formula	case	method	result
Hf0.5Zr0.5O2:Mg,Nb (6.25 and 12.5 cat%, respectively) in the monoclinic P21/c phase	σ = 0, single SQS configuration, Hf13Zr13Nb4Mg2O64	r2SCAN+rVV10	effective coordination number of Mg 6.4; mean bond length of Mg 2.154 Å; effective coordination number of O 3.4; mean bond length of O 2.117 Å
non-polar orthorhombic (Pbcn) Hf0.5Zr0.5O2 with Mg on 3.12% of the cation sites and W on 3.12% of the cation sites	stress-free, one quasi-random Hf15Zr15MgWO64 cell	r2SCAN+rVV10	effective coordination number of Mg 5.9; mean bond length of Mg 2.109 Å; effective coordination number of Hf 5.7; mean bond length of Hf 2.076 Å; effective coordination number of Zr 5.7; mean bond length of Zr 2.094 Å
magnesium- and tungsten-codoped Hf0.5Zr0.5O2, space group Pbcn (No. 60), cation-site fractions 6.25% Mg and 6.25% W	σ = 0, single SQS configuration, Hf14Zr14Mg2W2O64	r2SCAN+rVV10	effective coordination number of Mg 5.9; mean bond length of Mg 2.105 Å; effective coordination number of Hf 5.7; mean bond length of Hf 2.073 Å; effective coordination number of Zr 5.7; mean bond length of Zr 2.091 Å